Computed values

Crystal & Space group & Case & Theory & Remark & Result \\
\hline
KHCl2 & R-3m & - & BEEF-vdW & - & V/N 32.1 Å3/atom \\
Sb$_3$Ga$_3$N$_5$As & P3m1 & under biaxial strain of +1% in the (0001) plane, other dimensions fixed & HSE06+D3(BJ) & - & density of states within about 0.4 eV of the Fermi energy 0.153 states/eV per atom \\
MnFePd$_2$ & I4/mmm & constrained to the TiFePd$_2$ lattice & r2SCAN meta-GGA & - & density of states within about 0.2 eV of the Fermi energy 0.783 states/eV per atom; mean Fermi velocity ⟨v$_F$⟩ 3.417 10⁵ m/s; near-E$_F$ spin polarization -64.23 %; Voigt–Reuss–Hill shear modulus 42.96 GPa; VRH-averaged elastic modulus E 117.7 GPa; second-order elastic constant C$_{11}$ 179.7 GPa \\
TaW$_3$Ni$_2$ & Cmmm & - & r2SCAN meta-GGA & - & E$_f$ 0.05 eV per atom \\
Sc$_2$In$_3$AlN$_6$ & P3m1 & under biaxial strain of +3.6% in the (0001) plane, other dimensions fixed & HSE06 hybrid DFT & - & ⟨d$_{NN}$⟩ 2.285 angstrom; shortest bond length from Al to its first coordination sphere 2.203 angstrom; longest Al–X distance (X = first-shell neighbor) 2.206 angstrom \\
BaNb$_5$O$_8$ & P4/m & -0.75% equibiaxial strain in (001) & r2SCAN meta-GGA & - & out-of-plane strain ε$_⊥$ for the (001) orientation 0.221 % \\
NiIn$_4$Ag & P4/mmm & +1% equibiaxial strain in (001) & r2SCAN meta-GGA & - & unit-cell edge length a 3.149 angstrom; c-axis lattice parameter 12.62 angstrom; mass per unit volume 8.309 g/cm^3; ⟨d$_{NN}$⟩ 2.895 angstrom; shortest bond length from Ag to its first coordination sphere 3.056 angstrom; longest Ag–X distance (X = first-shell neighbor) 3.149 angstrom \\
alpha-O & C2/m & - & rVV10 & doubtful & hole effective mass m$_h$* harmonically averaged over directions 4.608 m_0 \\
TiSSe & Cc & - & r2SCAN meta-GGA & - & V/N 27.5 Å3/atom \\
NbW2MoS8 & P3m1 & +2.4% uniaxial strain along [1-100] & HSE12 & - & density of states within about 0.4 eV of the Fermi energy 0.158 states/eV per atom \\
Ni$_3$Li & Pmm2 & - & PBEsol+DMFT & - & maximum dynamically screened moment of a d shell in the paramagnetic state 0.330 μB; instantaneous d-shell moment (maximum over sites) 1.014 μB; quasiparticle mass renormalisation 2.215 \\
ordered Cd$_{0.25}$Hg$_{0.75}$Te & R3m & - & LAK & - & theoretical E$_g$ 0.00 eV \\
RbF5 & I41/amd & - & optB88-vdW & - & hole effective mass m$_h$* harmonically averaged over directions 0.500 m_0 \\
Ag$_3$SO$_4$F & P-43m & - & HLE17 & - & theoretical E$_g$ 2.78 eV \\
LaCoSn$_6$ & P4/mmm & - & r2SCAN meta-GGA & - & V/N 26.3 Å3/atom \\
ordered Hf$_{0.75}$Zr$_{0.25}$O$_2$ & Amm2 & +3% equibiaxial strain in (001) & DFT (PBEsol) & - & V/N 11.5 Å3/atom \\
AgGe2P3 & Imm2 & - & r2SCAN-L & - & V/N 21.1 Å3/atom \\
CH4N2O & P21212 & at 2 GPa & PBEsol+D3 & - & m$_e$* 1.63 m_0 \\
Fe6GaTl & P4/mmm & +0.75% biaxial strain in the (001) plane & DFT (PBEsol) & - & magnetization M 1.75 μB per atom \\
ScNi$_2$Ga$_7$ & I4/mmm & - & r2SCAN meta-GGA & - & mass per unit volume 6.930 g/cm^3; ⟨d$_{NN}$⟩ 2.498 angstrom; unit-cell edge length a 4.057 angstrom; c-axis lattice parameter 18.93 angstrom; avg. NN distance at the Ni site (8 neighbors) 2.440 angstrom \\
YCuSi & P4/nmm & at 1.5 GPa & HSE06 hybrid DFT & - & density of states within about 0.2 eV of the Fermi energy 0.248 states/eV per atom \\
CoTe & I4/m & - & HSE12 & - & density of states within about 0.2 eV of the Fermi energy 0.703 states/eV per atom \\
ordered Mg$_{0.5}$Zn$_{0.5}$O & C2/m & -3% equibiaxial strain in (001) & PET-MAD-S 1.6 (machine-learned potential) & - & elastic strain energy 20.59 meV/atom; average in-plane stress (tensile positive) -12.09 GPa \\
Cd$_6$S$_2$SeTe$_3$ & P3m1 & - & r2SCAN meta-GGA & - & V/N 30.7 Å3/atom \\